Calculated properties

With r²SCAN, we obtain for a substitutional cerium impurity at the lead site in ordered PbZr₀.₅Ti₀.₅O₃ [No. 160] (lattice site of multiplicity 3 and Wyckoff letter a, bonded to 9 O, bond lengths averaging 2.77 Å) a r_min(Ce–O), charge state q = +2 of 2.28 Å, a Ce displacement from the ideal lattice site, charge state +2 of 0.19 Å, a r_min(Ce–O), charge state q = +1 of 2.49 Å and a Ce displacement from the ideal lattice site, charge state +1 of 0.11 Å.

With HSE, we obtain for a substitutional cerium impurity at the silicon site in sinoite (Si₂ON₂) a r_min(Ce–O), charge state q = +1 of 1.98 Å, a Ce displacement from the ideal lattice site, charge state +1 of 1.05 Å, a r_min(Ce–O), charge state q = 0 of 2.02 Å, a Ce displacement from the ideal lattice site, charge state 0 of 0.65 Å, a r_min(Ce–O), charge state q = -1 of 2.13 Å and a Ce displacement from the ideal lattice site, charge state -1 of 0.83 Å.

With HSE, we obtain for Ce on Li's site in ferroelectric LiNbO3 [R3c] (remark: this charge state isn't settled) a r_min(Ce–O), charge state q = -3 of 2.22 Å and a Ce displacement from the ideal lattice site, charge state -3 of 0.58 Å.

With r²SCAN, we obtain for Ce on Zr's site in monoclinic ZrO2 [P21/c] a r_min(Ce–O), charge state q = +2 of 2.13 Å, a Ce displacement from the ideal lattice site, charge state +2 of 0.19 Å, a r_min(Ce–O), charge state q = -1 of 2.22 Å and a Ce displacement from the ideal lattice site, charge state -1 of 0.07 Å.